When an In atom (bonded to 5 O; 2.89 Å from the defect) at interstitial H (charge -1; as H on metal; nearest metals Zn at 1.7 Å, In at 2.1 Å, Zn at 2.9 Å, In at 2.9 Å and Ga at 3.3 Å) in amorphous InGaZnO4 of low density (4.75 g/cm³) is calculated with r²SCAN (remark: such values missed their lab check, which had only other elements; a learned potential made the glass; usually not the lowest form at this charge), the quadrupole coupling C_Q of ¹¹⁵In is -277 MHz and the field-gradient asymmetry η is 0.28.
We ran r²SCAN ΔSCF on r²SCAN+rVV10 geometries on a C atom (bonded to 2 O and C) of intact adsorbed acetic acid on pristine TiN(100) (adsorbed at an areal density of 0.86/nm²) (remark: not checked against measurements) and found that its core-level C 1s binding-energy shift (relative to C bonded to 2 O and C in gaseous AcOH, after adding the adsorbate-free surface's work function) is -4.81 eV, its initial-state part of the C 1s shift (relative to C bonded to 2 O and C in gaseous AcOH, after adding the adsorbate-free surface's work function) is 0.34 eV and its final-state (screening) part of the C 1s shift (relative to C bonded to 2 O and C in gaseous AcOH, after adding the adsorbate-free surface's work function) is -5.15 eV.
When the (Va_{In} + Si_{In}) complex in InP (charge -2, Cs symmetry, local vibrational mode: the 2nd highest of 6 found about its light atoms) is calculated with r²SCAN (remark: further local modes may be missing), the share of the mode's kinetic energy (on the defect's Si) is 0.57, the share of the mode's kinetic energy (on a P 2.33 Å from the defect's Si) is 0.20, the share of the mode's kinetic energy (on a P 2.34 Å from the defect's Si, the higher in share of 2 such) is 0.10, the share of the mode's kinetic energy (on a P 2.34 Å from the defect's Si, the lower in share of 2 such) is 0.08 and the angle of the motion from a ⟨100⟩ direction (for the defect's Si) is 21 degrees.
When a freestanding (110)-oriented rutile GeO2 (P42/mnm) film 3 cation layers thick (bare surfaces) is calculated with PBEsol on r²SCAN+rVV10 geometries (remark: not checked against measurements), the surface energy (mean of both faces) is 1.11 J/m², the energy relative to the bulk rutile (P42/mnm) phase is 414.4 meV per cation and the magnitude of the difference between its faces' vacuum levels is 0.00 eV.
We ran r²SCAN+rVV10 on Ti(NMe2)4 adsorbed on Ru(0001), with a quarter layer of O in hcp hollows (2×2) (coverage 0.99 per nm², intact) and found that its deformation energy of the surface is 0.70 eV, its deformation energy of the adsorbate is 2.06 eV, its interaction energy of the deformed adsorbate and surface is -5.31 eV and its nonlocal dispersion term of the adsorption energy is -1.41 eV.
We ran r²SCAN+rVV10 on a w-Al0.67Sc0.33N(0001) capacitor with SrO-terminated SrMoO3(001) electrodes under short-circuit boundary conditions (8 cation planes thick, ordered alloy with zigzag chains of the rarer cation, cubic perovskite SrMoO3 strained to fit the film, abrupt single-domain model) (remark: not checked against measurements; an electrode reconstructed; carriers spilled into the film in r2SCAN+rVV10, so barriers and fields reflect a pinned band edge, not the interface) and found that its out-of-plane zero-field polarization of the structure in the film's middle (counted from the layered hexagonal structure) is 69.9 μC/cm².
We ran rev-vdW-DF2 on CCHC(ads) on O-precovered Rh(211) with an O areal density of 19.7 × 10^14 cm⁻² (1.07 nm² of surface per periodic cell) (remark: the surface itself rearranges; the layer rearranges into a higher form than its reference, and a lower one may exist; may include a further rebuilding of the surface) and found that its shortest bond from adsorbate C to surface Rh is 1.95 Å, its C-C bond length within the adsorbate is 1.43 Å and its C-H bond length within the adsorbate is 1.10 Å.
We ran r²SCAN-D4//ωB97X-D3(BJ) on the gas-phase dissociation AlMe2(OiPr) → AlMe(OiPr) + CH3 (remark: not checked against measurements) and found that its bond dissociation energy at 0 K is 3.24 eV.
We ran r²SCAN+rVV10 on a slab model of the tetragonal HfO2 (101) surface (P42/nmc, free-standing, 8 cation layers) (clean slab, indexed to a 3.6 × 3.6 × 5.2 Å bulk cell) (remark: the same calculation in HSE06 missed its lab check; the k-mesh can miss a band edge) and found that its ionisation energy (from the bulk band edge, mean of both faces) is 7.64 eV.
When the formation of SiF(GeH3)2(OGeH3) and H2O from SiF(GeH3)3 and H2O2 in aqueous solution (1 M in pure H2O, no dissociation, no explicit solvent waters) is calculated with ωB97M-V/C-PCM//B3LYP-D4 (remark: checked against only a few measurements), the Gibbs energy of reaction at 25 °C is -446.6 kJ/mol.
We ran optB88-vdW//r²SCAN+rVV10 on the reaction OH* + Hacac → acac* + H2O (Hacac = acetylacetone (enol)) on amorphous Al2O3 with 7.2 OH/nm² (cell footprint 1.11 nm²) (remark: not checked against measurements; one patch of a glass that a learned potential made; the slab has a lower form) and found that its reaction energy (from the separated reactants to the separated products, with the surface annealed) is -0.50 eV.
We ran r²SCAN on an O atom (bonded to 1 Ga and 3 Zn; 3.90 Å from the defect) at an O vacancy (charge +2; the missing O was bonded to 1 Ga and 3 Zn; nearest metals Zn at 2.0 Å, Zn at 2.5 Å, Zn at 2.7 Å, Ga at 2.8 Å and Ga at 3.1 Å) in amorphous indium gallium zinc oxide with an atomic ratio of In:Ga:Zn = 1:3:6 (remark: such values missed their lab check; a learned potential made the glass; includes a lasting rearrangement of the glass) and found that its quadrupole coupling C_Q of ¹⁷O is -3.74 MHz and its field-gradient asymmetry η is 0.82.
When the reaction SiH2Cl* → SiH* + HCl(g) (elimination from an adsorbed fragment; the group's Cl leaves with one of its own H atoms) at two bonded surface atoms (Ge-SiH2Cl and Ge-H) on H-covered Ge(110) surface, apart from the reacting sites (cell cross-section 1.36 nm² parallel to the surface) is calculated with ωB97M-V//r²SCAN+rVV10 (remark: not checked against measurements), the reaction energy (to the separated products) is 3.05 eV, the reaction energy (to the adsorbed products, before desorption) is 2.84 eV and the desorption energy of the gaseous product is 0.21 eV.
We ran CCSD(T)//ωB97X-D3(BJ) on the exchange reaction WO2Cl2(g) + Si2H6(g) → WH(O)2Cl(g) + SiH3SiH2Cl(g) (remark: not checked against measurements) and found that its reaction enthalpy at 298 K is 43.3 kJ/mol.
We ran scalar-relativistic Hartree-Fock on an isolated Lu⁰–Bi⁰ atom pair (lowest unrestricted SCF solution located) (remark: unlike r2SCAN's) and found that its net number of unpaired spins (2.6 Å apart) is 2.
When the cleavage of the Si–O bond of SiH3-OH by F⁻ in water (3 additional explicit water molecules, 1 M etchant, associative mechanism) is calculated with ωB97M-V/SMD//B3LYP-D4 (remark: this method missed its lab check; no saddle was found, so a constrained structure stands in for it), the Gibbs energy of the second transition state relative to the separated reactants (Si-O breaks and H transfer, 25 °C) is 82.8 kJ/mol.